crystal; space group; theory; remark; E_mix (ref. Sc2In2AlN5 and Y2In2AlN5, both Imm2) [meV/atom]
YScIn2AlN5; No. 44; DFT (LDA); doubtful: it includes the strain energy of another functional's geometry; -0.384